First-principles data

We ran PBEsol on Nb₇C₂N₅ (Immm, orthorhombic) (Immm order with 48% unlike pairs) and found that its formation enthalpy is -1.06 eV atom⁻¹. When RhAu (I41/amd) is calculated with LDA, the magnetization M is 0.13 μB/atom. When TaMnSe₅ (P2₁/m, monoclinic) (+1.5% uniaxial strain along [010]) is calculated with HSE12s (remark: not the ground state), the highest spin moment of any atom is 4.272 μ_B. We ran PET-OMAD-S (machine-learned potential) on Ir₈Li₃MgGe₄ (I4/mmm, tetragonal) and found that its Voigt–Reuss–Hill shear modulus is 87.63 GPa, its polycrystalline Young's modulus (Hill) is 226.8 GPa, its C11 is 329.9 GPa, its C12 is 144.5 GPa, its C13 is 111.2 GPa and its C33 is 273.6 GPa. When an isolated sheet of TiSnSSe₃ is calculated with r²SCAN, the formation enthalpy is -0.82 eV atom⁻¹. We ran MS1 on CaPd2GeSi (P4/nmm) and found that its average volume per atom is 18.1 Å³ per atom. We ran PBEsol on NpSi₃ (P4/mmm, tetragonal) (+2.4% biaxial strain in the (001) plane) and found that its average volume per atom is 16.1 Å³ per atom. When Sn₂SSe₃ (Cm, monoclinic) (Cm order with 46% unlike pairs) is calculated with optB88-vdW (remark: doubtful: it includes the strain energy of another functional's geometry), the formation enthalpy is -0.23 eV atom⁻¹. We ran rev-vdW-DF2 on AgInP₂SeS₅ (P1, triclinic) and found that its average volume per atom is 22.2 Å³ per atom. We ran PBEsol on MgZn4S4Te (Imm2) and found that its hole effective mass (harmonic mean over directions) is 0.514 mₑ. When Y₃Co₃Sn (Cmcm, orthorhombic) is calculated with PBEsol, the density of states within about 0.4 eV of the Fermi energy is 0.962 states/eV per atom, the spin polarization P close to the Fermi level is -10.27 %, the Voigt–Reuss–Hill shear modulus is 35.07 GPa, the polycrystalline Young's modulus (Hill) is 93.78 GPa, the Hill-averaged Poisson ratio is 0.337 and the longitudinal acoustic velocity (polycrystalline average) is 4.526 km s⁻¹. When Li2NbVS4 (P-6m2) is calculated with PBEsol, the electron effective mass m* is 0.88 mₑ. We ran HSE06 on NaLaCu₂I₆ (R3̄, rhombohedral) and found that its calculated bandgap energy is 3.45 eV. We ran PBEsol on Hf₂Ti₆SiGe₃ (C2, monoclinic) and found that its formation enthalpy is -0.65 eV atom⁻¹. We ran r²SCAN on Co2Cu2In2BiSb (P1) (P1 order with 67% unlike pairs) and found that its average volume per atom is 17.2 Å³ per atom. We ran HSE06 on Ca2LiGa3Al4 (P-4m2) (remark: without LO-TO splitting) and found that its highest optical phonon frequency at Γ is 419 cm^-1. We ran HSE06 on Sr₄AuZn₃ (Pmm2, orthorhombic) and found that its formation enthalpy is -0.31 eV atom⁻¹. When T′-La₂CuO₄ (+1.2% shear strain between [100] and [001]) is calculated with PET-MAD-S 1.6 (machine-learned potential), the ΔE vs. the undeformed cell is 0.320 meV per atom and the tangential stress is 0.561 GPa. When LiCu₃ZrTe₄ (P4̄3m, cubic) is calculated with LDA, the calculated min. direct gap is 1.765 eV. When C₃₁H₁₆Br₂N₉ (P1̄, triclinic) is calculated with PET-OMAD-S+D3(BJ) (machine-learned potential) (remark: without LO-TO splitting), the highest optical phonon frequency at Γ is 3150 cm^-1. We ran r²SCAN on Si₃As₄ (P4̄3m, cubic) and found that its Voigt–Reuss–Hill shear modulus is 46.52 GPa, its polycrystalline Young's modulus (Hill) is 113.0 GPa, its C11 is 111.0 GPa, its C12 is 43.63 GPa and its C44 is 57.73 GPa. When Hf₃Pt₂NiSi₃ (P3m1, trigonal) is calculated with SCAN, the hole effective mass (harmonic mean over directions) is 0.921 mₑ. When C₆H₁₄N₄O₄Se₂ (P1̄, triclinic) is calculated with rVV10, the average volume per atom is 10.5 Å³ per atom. When La₂MnPd₃P₄ (P4̄m2, tetragonal) is calculated with PBEsol (remark: not the ground state), the C13 is 92.00 GPa, the C33 is 193.9 GPa, the C44 is 63.06 GPa, the highest spin moment of any atom is 3.107 μ_B, the Hill-averaged Poisson ratio is 0.311 and the longitudinal acoustic velocity (polycrystalline average) is 5.115 km s⁻¹. We ran r²SCAN on FrKNaP (P3̄m1, trigonal) and found that its Voigt–Reuss–Hill shear modulus is 6.09 GPa, its polycrystalline Young's modulus (Hill) is 14.59 GPa, its C11 is 30.85 GPa, its C12 is 8.45 GPa and its C13 is 3.71 GPa. When ScCo2Sn (Pm-3m) is calculated with HSE12s, the magnetization M is 0.60 μB/atom. As measured, ScCo2Sn (Fm-3m) has a saturation moment per atom of 0.255 μB (at 4.2 or 5 K). When InAlPAs (P3m1, trigonal) (+3% uniaxial strain along [1-100]) is calculated with r2SCAN+D3(BJ), the calculated min. direct gap is 1.252 eV. We ran HSE06 on ZrPt6Ag (P4/mmm) (-2.4% biaxial strain in the (001) plane) and found that its calculated bandgap energy is 0.00 eV. We ran r2SCAN+D3(BJ) on C₆Cl₂N₂S₄ (P2₁/c, monoclinic) (-1.2% biaxial strain in the (001) plane) (remark: doubtful) and found that its hole effective mass (harmonic mean over directions) is 3.429 mₑ. When CrPt₄CoP (P4/mmm, tetragonal) is calculated with r²SCAN (remark: doubtful), the bulk elastic modulus is 208 GPa. We ran MACE-MPA-0 (machine-learned potential) on MnRuSi₂ (P2₁, monoclinic) and found that its formation enthalpy is -0.60 eV atom⁻¹. When Y6In2O (Fm-3m) is calculated with AM05, the average volume per atom is 24.5 Å³ per atom.